Compound  Symmetry  System  Method  Remark  Isotropic ²⁹Si hyperfine coupling a [MHz]  Axial ²⁹Si hyperfine coupling b (A∥ = a + 2b) [MHz]
diamond cubic Si  #227  C_i–C_i center, charge -1, spin 1/2, about Cs symmetry, nucleus: Si with 2 C at 1.78 to 1.86 Å and 3 Si at 2.32 to 2.48 Å, 1.86 Å from the atom with the most spin, mean of 2 alike  HSE  the isotropic part lacks core polarization  29.6  -0.86